DFT results

According to GGA-PBE, a sheet of Mo2WS3Te3 has a mean distance to the nearest neighbour of 2.527 Å, a height between the outermost atoms of 3.380 Å, a lattice constant a of 5.833 Å, a mean distance from Mo to its 6 nearest neighbours of 2.582 Å and a mean distance from W to its 6 nearest neighbours of 2.580 Å.
At the GGA-PBE level, the (100) surface of CsRb4Ca2As3 (I4/mmm) (10.9 Å film) shows a mean distance to the nearest neighbour of 3.323 Å, a distance between the film's outermost nuclei of 11.94 Å and a shortest distance between two atoms of 2.866 Å.
According to GGA-PBEsol, the (100) facet of NaAs (P212121) (11.8 Å film) has a mean distance to the nearest neighbour of 2.683 Å, a distance between the film's outermost nuclei of 10.36 Å and a shortest distance between two atoms of 2.357 Å.
At the GGA-PBEsol level, the (101) facet of KFe2As2 (I4/mmm) (7.1 Å film) shows a mean distance to the nearest neighbour of 2.493 Å, a distance between the film's outermost nuclei of 6.116 Å and a shortest distance between two atoms of 2.266 Å.
At the r²SCAN level, the (010) facet of ordered Ga0.2Al0.8As (Cm) (4.0 Å film) shows a mean distance to the nearest neighbour of 2.384 Å, a distance between the film's outermost nuclei of 2.470 Å and a shortest distance between two atoms of 2.382 Å.
According to rVV10, an atomically thin sheet of iron oxychloride (Pmmn) (2 layers) (remark: not the ground state) has a mean distance to the nearest neighbour of 2.062 Å, a height between the outermost atoms of 13.04 Å and a mean spacing of the layers of 7.806 Å.
At the GGA-PBEsol level, the (001) facet of Ta2WSi6 (C222) (6.5 Å film) shows a mean distance to the nearest neighbour of 2.561 Å, a distance between the film's outermost nuclei of 4.477 Å and a shortest distance between two atoms of 2.522 Å.
At the GGA-PBEsol level, the (001) facet of β-iron tetraphosphide (13.7 Å film) (remark: doubtful) shows a mean distance to the nearest neighbour of 2.176 Å, a distance between the film's outermost nuclei of 11.85 Å and a shortest distance between two atoms of 2.076 Å.
According to GGA-PBEsol, the (001) facet of KNa2SbS4 (I-42m) (7.8 Å film) has a mean distance to the nearest neighbour of 2.580 Å, a distance between the film's outermost nuclei of 6.390 Å and a shortest distance between two atoms of 2.340 Å.
At the PBE+D3(BJ) level, an atomically thin sheet of WTiMoS6 (Cm) (2 layers) shows a mean distance to the nearest neighbour of 2.393 Å, a height between the outermost atoms of 9.121 Å and a mean spacing of the layers of 5.922 Å.
At the GGA-PBE level, the (0001) facet of beta-tin nitride (P63/m) (6.9 Å film) shows a mean distance to the nearest neighbour of 2.011 Å, a distance between the film's outermost nuclei of 5.964 Å and a shortest distance between two atoms of 1.974 Å.
According to GGA-PBE, the (0001) facet of α-quartz silica (P3121) (9.2 Å film) has a mean distance to the nearest neighbour of 1.599 Å, a distance between the film's outermost nuclei of 8.432 Å and a shortest distance between two atoms of 1.527 Å.
According to GGA-PBEsol, the (11-20) facet of MgScAlO4 (R3m) (8.1 Å film) has a mean distance to the nearest neighbour of 1.899 Å, a distance between the film's outermost nuclei of 6.832 Å and a shortest distance between two atoms of 1.769 Å.
At the DFT-LDA level, the (100) facet of Nb2W2Mo (C2/m) (19.4 Å film) shows a mean distance to the nearest neighbour of 2.643 Å, a distance between the film's outermost nuclei of 17.75 Å and a shortest distance between two atoms of 2.522 Å.
At the GGA-PBEsol level, the (111) facet of GdPt3 (Pm-3m) (11.8 Å film) shows a mean distance to the nearest neighbour of 2.843 Å, a distance between the film's outermost nuclei of 9.768 Å and a shortest distance between two atoms of 2.825 Å.
According to GGA-PBE, the (010) facet of Sn2CdSeTe2 (P21/m) (8.8 Å film) has a mean distance to the nearest neighbour of 2.827 Å, a distance between the film's outermost nuclei of 7.616 Å and a shortest distance between two atoms of 2.649 Å.